Calculated properties

- RuV2NbO8 in Cmmm: revPBE density of states N(E) averaged over approximately E$_{F}$ ± 0.4 eV 0.344 states/eV per atom, spin polarisation in the vicinity of the Fermi level 27.71 %, maximum spin magnetic moment on a single atom 0.612 Bohr magnetons
- TiTaNbCo$_{9}$ in No. 99, +3% (110) biaxial strain, out-of-plane dimension fixed: PW91 density of states N(E) averaged over approximately E$_{F}$ ± 0.4 eV 1.204 states/eV per atom
- CuGe$_{2}$Pb$_{3}$O$_{6}$ in No. 99: LDA+U (remark: doubtful) density of states N(E) averaged over approximately E$_{F}$ ± 0.4 eV 0.137 states/eV per atom, spin polarisation in the vicinity of the Fermi level -10.90 %
- ordered Ta$_{0.25}$Nb$_{0.75}$N in No. 25: r²SCAN density of states N(E) averaged over approximately E$_{F}$ ± 0.4 eV 0.084 states/eV per atom, configurational energy (Fmm2 ordering taken as zero) -0.229 meV/atom
- BiNiO$_{2}$S in No. 25: rev-vdW-DF2 density of states N(E) averaged over approximately E$_{F}$ ± 0.4 eV 0.432 states/eV per atom
- TaNb$_{2}$Ru$_{9}$ in No. 123, -1.6% strain applied along the [110] axis: GGA-PBE density of states N(E) averaged over approximately E$_{F}$ ± 0.4 eV 1.113 states/eV per atom, E(ε) − E(0) 4.514 meV/atom, σ$_{uniaxial}$ (tensile > 0) -6.187 GPa
- ordered Sn$_{0.5}$Si$_{1.5}$GeC in No. 156, +2% isotropic strain within the (0001) plane: GFN1-xTB (tight binding) density of states N(E) averaged over approximately E$_{F}$ ± 0.4 eV 0.106 states/eV per atom, E(ε) − E(0) 7.866 meV/atom, mean in-plane stress σ$_{∥}$ (positive = tensile) 3.558 GPa
- Ir$_{2}$Ag$_{3}$Cu$_{11}$ in No. 156: DFT-LDA density of states N(E) averaged over approximately E$_{F}$ ± 0.4 eV 0.437 states/eV per atom